With r²SCAN shifted to the HSE06 gap + SOC, we obtain for rhombohedral NaBiS2 (sodium bismuth disulfide) (R-3m, No. 166) a refractive index at long wavelengths of 3.02, an electronic permittivity of 9.15, a refractive index at 589 nm of 3.79, a birefringence at long wavelengths of 0.287, a birefringence at 589 nm of 0.736 and an onset of direct absorption at 1 per μm of 1.71 eV.

Calculations on orthorhombic MnBa2Te3 (Cmcm, No. 63) with r²SCAN+rVV10 shifted to the HSE06 gap yield a refractive index at long wavelengths of 2.45, an electronic permittivity of 5.98, a refractive index at 589 nm of 2.70, a birefringence at long wavelengths of 0.062, a birefringence at 589 nm of 0.099 and an onset of direct absorption at 1 per μm of 2.57 eV.